DFT results

Within HSE06 + spin-orbit coupling, n-type conduction in Sb₂O₆S [P2₁2₁2, No. 18] is found to have a thermopower S with 1e+18 carriers/cm³ at 300 K of -582 uV/K, a thermopower S with 1e+19 carriers/cm³ at 300 K of -386 uV/K, a thermopower S with 1e+20 carriers/cm³ at 300 K of -203 uV/K and a thermopower S with 1e+21 carriers/cm³ at 300 K of -86 uV/K.